First-principles data

| formula | space group | system | theory | remark | result |
|---|---|---|---|---|---|
| WTa₂Co | No. 166 | - | AM05 | - | computed bandgap 0.00 eV |
| Li₂CuPS₄ | No. 7 | - | HSE | - | computed bandgap 3.29 eV |
| Fe4Pd3Ni | I4/mmm | +1.6% biaxial strain in the (001) plane, other dimensions held | GGA-PBEsol | - | average nearest-neighbor distance 2.613 Å; shortest center-to-vertex distance in the Pd coordination polyhedron 2.598 Å; d_max from Pd to its first coordination shell 2.668 Å |
| BaCdO2 | P4/mmm | - | r²SCAN | - | ρ 6.701 g cm⁻³; average nearest-neighbor distance 2.572 Å; unit cell dimension a 3.684 Å; unit-cell parameter c 5.144 Å; average of the 6 shortest interatomic distances from the Cd site 2.594 Å |
| Hf₂ZrN₂ | No. 160 | - | r²SCAN-L | - | cell volume per atom 14.1 Å^3/atom |
| HfTiMoPd | No. 99 | +3.6% biaxial strain in the (001) plane, other dimensions held | HSE | - | computed bandgap 0.00 eV |
| Ir₄As₄Te₃Se | No. 146 | - | LAK | doubtful: it includes the strain energy of another functional's geometry | enthalpy of formation -0.45 eV/atom |
| B2 TiRu | No. 221 | - | WC | - | R(589 nm) 59.15 %; real refractive index (589 nm) 5.052; imaginary part of the refractive index at 589 nm 3.584; real refractive index (193 nm) 0.843; imaginary part of the refractive index at 193 nm 2.633 |
| HfTi₂W₂N₅ | No. 160 | - | r²SCAN | - | D(E) averaged from about 0.2 eV below to about 0.2 eV above E_F 0.467 states/eV per atom |
| Zn6GaAl | Amm2 | - | TASK | - | computed bandgap 0.00 eV |
| Li₃SbSSe₃ | No. 160 | - | r²SCAN | - | computed smallest direct gap 2.348 eV |
| La₈P₃NS₃ | No. 166 | - | PET-OMat-S (machine-learned potential) | - | enthalpy of formation -1.69 eV/atom |
| TlNiInF₆ | No. 149 | - | PBEsol+SOC | - | magnetic moment per atom 0.22 μ_B/atom |
| Ca₂HfTiO₆ | No. 87 | +2.4% uniaxial strain along [100] | GGA-PBEsol | - | cell volume per atom 12.0 Å^3/atom |
| Li6AsSb | P-6m2 | - | DFT-LDA | - | B_0 35 GPa |
| MnFe₂Al₄ | No. 166 | - | DFT-LDA | doubtful: it includes the strain energy of another functional's geometry | enthalpy of formation -0.27 eV/atom |